First-principles data

PBEsol predicts that a tetragonal Al1 Ba1 F1 Ge1(101) slab (space group P4/nmm) (3.9 Å film) has a computed smallest direct gap of 0.672 eV.